Simulation summary

TlAlPAs (Pm), (010) surface, 18.7 Å film by r2SCAN+SOC (remark: doubtful: it includes the strain energy of another functional's geometry) → surface energy γ 0.52 J/m2
ordered K₂NaAlAs₁.₅P₀.₅ (No. 8) by PBE → static ε_r 12.2
WCo (P-6m2), (11-20) surface, 6.7 Å film by r2SCAN → net spin moment 0.80 μ_B/atom
ordered Ga₀.₈Al₀.₂P (No. 44) by r2SCAN+D3(BJ) → calculated bandgap energy 1.93 eV
NiSi₂ (No. 225), Ge at the Si position, 1-in-16 replacement by PBEsol → DOS within ~0.4 eV of E_F 0.295 states/eV per atom
BaSrRuO4 (I4mm) by r2SCAN → DOS within ~0.4 eV of E_F 0.499 states/eV per atom
argutite (GeO₂), (110) slab, slab thickness = 9.4 Å by r2SCAN → ionisation energy 8.01 eV
ordered Mg₀.₅Zn₀.₅O (No. 156), neutral H in an interstitial position, 36-atom host supercell, chemical potentials taken from the elemental phases by MACE-MPA-0 (machine-learned potential) → defect formation energy 1.04 eV
ScCu₃In₂O₆ (No. 12), (010) slab, slab thickness = 4.9 Å by r2SCAN+D3(BJ)-ATM → surface energy γ 1.25 J/m2
ordered In₀.₅Ga₀.₅Se, 2D sheet, at an in-plane biaxial strain of +2% by HSE06@PBE → ionisation energy 6.19 eV
MoReS₄ (No. 6), 2D sheet, 1-layer slab by MACE-MPA-0 (machine-learned potential) (remark: doubtful: it includes the strain energy of another functional's geometry) → E_form -0.62 eV per atom
ordered MoS₁.₅Se₀.₅ (No. 156), neutral Mo self-interstitial, 24-atom host supercell, chemical potentials taken from the elemental phases by optB88-vdW (remark: doubtful: it includes the strain energy of another functional's geometry) → defect formation energy 3.17 eV
TiSi (Cmmm) by r2SCAN → DOS within ~0.4 eV of E_F 0.562 states/eV per atom
Co5Ni (P2/m), (001) surface, 12.0 Å film by PBEsol → net spin moment 1.48 μ_B/atom
Pb₂CGe (No. 186), (10-10) slab, slab thickness = 3.6 Å by PBEsol → vacuum work function 4.16 eV
Li₄RhH₄ (No. 87), (001) slab, slab thickness = 8.1 Å by r2SCAN (remark: doubtful: it includes the strain energy of another functional's geometry) → surface energy γ 0.69 J/m2
HfSiC₂ (No. 156), Al at the Si position (site 1 of 2), 1-in-8 replacement by RPBE (remark: doubtful: it includes the strain energy of another functional's geometry) → substitution energy 0.90 eV
Cs₂LiInCl₄ (No. 99), Te at the Cl position (next to 1 Li), 1-in-16 replacement by PBEsol → calculated max. energy gap near E_F 2.276 eV, calculated ε(lowest unoccupied) − ε(highest occupied) 0.000 eV
Li2AgSn (F-43m), Au substituting for Ag, 1 in 8 by SevenNet-l3i5 (machine-learned potential) → substitution energy -0.68 eV
3R-MoSe₂ (No. 160), 2D sheet, 4L by PBE+D3(BJ) (remark: doubtful) → E_vac − E_CBM 3.96 eV
WRuIr₂O₈ (No. 65), neutral Ir vacancy, 24-atom supercell by optB88-vdW → DOS within ~0.4 eV of E_F 0.384 states/eV per atom
tetragonal SrTiO₃ (No. 140), (100) slab, slab thickness = 5.4 Å by rigid-ion Morse (force field) (remark: doubtful) → surface energy γ 1.35 J/m2
Ni₄TiGeO₈ (No. 216) by r2SCAN+rVV10 (remark: not the ground state) → maximum local spin moment 1.627 μB
Ga₃As₂Sb (No. 44), (010) slab, slab thickness = 12.3 Å by PET-OMAD-S (machine-learned potential) → surface energy γ 0.65 J/m2